| Crystal | Space group | System | Method | Result | experiment |
|---|---|---|---|---|---|
| PdNiGeSi | Pmn21 | (100) surface, 6.7 Å film | DFT (r2SCAN) | average DOS within approximately ±0.2 eV of the Fermi level 0.369 states/eV per atom | - |
| wurtzite Si₀.₅Ge₀.₅ | - | (112̄0) surface, H-terminated 7.9 Å slab | DFT (PBE) | computed bandgap 1.70 eV | Si0.5Ge0.5 (alloy, amorphous): optical gap 1.45 eV (film, hydrogenated a-Si,Ge:H, about 50 at.% Ge, glow discharge, Tauc plot) |
| GeS₃Sn | P2₁/c | 2D form, 2 monolayers | DFT-LDA | ionization potential (IP) 5.73 eV | - |
| BN | Fmm2 | sheet, 5 layers | rev-vdW-DF2 | ionization potential (IP) 6.04 eV | - |
| Cd4SeTe3 | Cm | (010) surface, 4.6 Å film | r2SCAN+D3(BJ) | conduction band minimum below the vacuum level 3.37 eV | - |
| NbS₂ | R3̄m | 2D form, 1L nanosheet | PBE+D3(BJ) | computed bandgap 0.00 eV | bulk NbS2 (phase not stated): band gap 0 eV (a metal, no gap) |
| Ge₄HfNi₄Pd₂V | I4mm | - | DFT (PBE) | average DOS within approximately ±0.4 eV of the Fermi level 0.839 states/eV per atom | - |
| beta-Ge3N4 | P63/m | C substituting for N (site 2 of 2), 1 in 16 | HSE06@PBE | computed E_gap (HOMO-LUMO) 2.045 eV; total spin magnetic moment of the cell 1 μ_B; largest single-site spin moment (m_max) 0.245 μ_B | - |
| ordered GaSe₀.₅S₀.₅ | P6₃mc | 2D form, 4 monolayers | r2SCAN+D3(BJ) | computed bandgap 1.53 eV | - |
| TiCoSi | P-62m | (10-10) surface, 15.5 Å film | DFT (PBEsol) | average DOS within approximately ±0.2 eV of the Fermi level 0.910 states/eV per atom | - |
| Hf₂O₈SiSn | I4̄m2 | neutral tin vacancy (V_{Sn}), 48-atom supercell, referenced to the pure elements | PET-OMat-S (machine-learned potential) | energy of formation 9.18 eV | - |
| Ta2O5 | Cmmm | (010) surface, 6.5 Å film | DFT (PBEsol) | ionization potential (IP) 5.65 eV | - |